Calculated properties

## rhombohedral Bi1 S1 Se2 Y1 (R3m, #160), two-dimensional (2D) nanosheet, number of layers: 1
PBE+D3(BJ) results
mean distance to the nearest neighbour: 2.786 Å
height between the outermost atoms: 6.610 Å
lattice constant a: 4.076 Å

## MnCuInAl (P4mm), (110) surface, 8.4 Å film
PBE results
mean distance to the nearest neighbour: 2.608 Å
distance between the film's outermost nuclei: 7.192 Å
shortest distance between two atoms: 2.502 Å

## monoclinic As4 K1 Rb1 Re4 (010) surface (C2/m, #12), 4.0 Å slab
LDA results
mean distance to the nearest neighbour: 2.623 Å
distance between the film's outermost nuclei: 3.242 Å
shortest distance between two atoms: 2.377 Å

## rhombohedral Ba1 Ca1 O8 Pt3 (R3m, #160)
LDA results
remark: doubtful
mean distance to the nearest neighbour: 2.069 Å
lattice constant a: 6.324 Å

## orthorhombic Co1 Cu1 Pt2 (110) surface (Pmmm, #47), 8.6 Å slab
PBEsol results
mean distance to the nearest neighbour: 2.564 Å
distance between the film's outermost nuclei: 6.513 Å
shortest distance between two atoms: 2.504 Å

## orthorhombic Ni1 Pd1 Si2 (100) surface (Pmn2_1, #31), 8.5 Å slab
PBEsol results
mean distance to the nearest neighbour: 2.296 Å
distance between the film's outermost nuclei: 6.716 Å
shortest distance between two atoms: 2.213 Å

## rhombohedral Ni1 Pt1 (11-20) surface (R-3m, #166), 6.8 Å slab
PBE results
mean distance to the nearest neighbour: 2.542 Å
distance between the film's outermost nuclei: 5.295 Å
shortest distance between two atoms: 2.471 Å

## rhombohedral C3 Si1 (11-20) surface (R3m, #160), 5.6 Å slab
PBEsol results
mean distance to the nearest neighbour: 1.519 Å
distance between the film's outermost nuclei: 4.768 Å
shortest distance between two atoms: 1.386 Å

## rhombohedral Mg1 Se2 Zn1 (10-10) surface (R-3m, #166), 4.4 Å slab
r2SCAN results
mean distance to the nearest neighbour: 2.450 Å
distance between the film's outermost nuclei: 3.840 Å
shortest distance between two atoms: 2.340 Å

## FeCo2Ni4 (R-3m), (11-20) surface, 4.9 Å film
PBEsol results
mean distance to the nearest neighbour: 2.366 Å
distance between the film's outermost nuclei: 3.700 Å
shortest distance between two atoms: 2.350 Å

## tetragonal Pb3 Se1 Sn2 Te4 (100) surface (I4mm, #107), 4.5 Å slab
PBEsol results
mean distance to the nearest neighbour: 2.940 Å
distance between the film's outermost nuclei: 3.624 Å
shortest distance between two atoms: 2.829 Å

## rhombohedral Br1 K1 P1 Ti1 (11-20) surface (R3m, #160), 7.5 Å slab
PBEsol results
remark: doubtful: the cells may differ in a second way, such as a distortion that only some of them made, so their differences needn't come from the stated change
mean distance to the nearest neighbour: 2.669 Å
distance between the film's outermost nuclei: 7.648 Å
shortest distance between two atoms: 2.368 Å

## GaAlP2 (P-4m2), (100) surface, 13.4 Å film
LDA results
mean distance to the nearest neighbour: 2.326 Å
distance between the film's outermost nuclei: 11.89 Å
shortest distance between two atoms: 2.300 Å

## β-germanium nitride (0001) surface (P6_3/m, #176), 7.8 Å slab
PBE results
mean distance to the nearest neighbour: 1.811 Å
distance between the film's outermost nuclei: 6.897 Å
shortest distance between two atoms: 1.738 Å

## orthorhombic diiron nitride (001) surface, 7.1 Å slab
PBE results
mean distance to the nearest neighbour: 1.873 Å
distance between the film's outermost nuclei: 5.758 Å
shortest distance between two atoms: 1.851 Å

## rutile-type cobalt(II) fluoride (001) surface, 8.0 Å slab
PBEsol results
mean distance to the nearest neighbour: 1.929 Å
distance between the film's outermost nuclei: 6.363 Å
shortest distance between two atoms: 1.871 Å